First-principles data

Task: estimate the RPBE result for Al-substituting Mg at the [001] symmetric tilt Σ5 (310) grain boundary in CsCl-type RuAl (one solute atom per 0.84 nm²) (remark: not checked against measurements).
Answer: solute segregation energy to the energetically preferred site from a substitutional site in bulk RuAl (negative if bound) -0.98 eV